Within DFT-PBEsol, Al1 Ba2 O6 Sb1 (P4/mmm, #123) is found to have a density of 6.772 g/cm³, a mean distance to the nearest neighbour of 2.126 Å, a lattice constant a of 3.985 Å, a lattice constant c of 8.019 Å and a mean distance from the Al site to its 6 nearest neighbours of 2.009 Å.
Zn3SeTe2 (Imm2) was studied in MACE-MPA-0 (machine-learned potential), where its shear modulus (Hill average) equals 22.16 GPa, its Young's modulus (Hill average) equals 57.64 GPa, its Poisson's ratio (Hill average) equals 0.300, its longitudinal speed of sound in a polycrystal equals 3.825 km/s, its transverse speed of sound in a polycrystal equals 2.043 km/s and its elastic Debye temperature equals 224.7 K.
Cd5ZnO6 (P-3m1) (+3% biaxial strain in the (0001) plane) was studied in PBEsol+D3, where its volume equals 12.6 Å³/atom.
RhAuPb4 (I422) was studied in DFT-PBE, where its volume equals 25.5 Å³/atom.
Ca1 Ga1 N1 (P4/nmm, #129) (+1.6% (001) biaxial strain) was studied in DFT-PBE, where its calculated band gap equals 0.00 eV.
ordered Ta₀.₂Nb₀.₈C (R3̄m, #166) (shear strain of +1.5% between the [112̄0] and [0001] directions) was studied in DFT-PBE, where its calculated band gap equals 0.00 eV.
rutile MnF₂ was studied in DFT-PBE (remark: doubtful), where its hole mass (harmonic mean over directions) equals 3.413 m_e.
ordered In₀.₅Al₀.₅As₀.₇₅Sb₀.₂₅ (R3m, #160) was studied in SevenNet-0 (machine-learned potential), where its elastic constant C44 equals 18.57 GPa, its Poisson's ratio (Hill average) equals 0.327, its Vickers hardness (empirical estimate) equals 3.016 GPa, its longitudinal speed of sound in a polycrystal equals 4.069 km/s, its transverse speed of sound in a polycrystal equals 2.065 km/s and its elastic Debye temperature equals 227.1 K.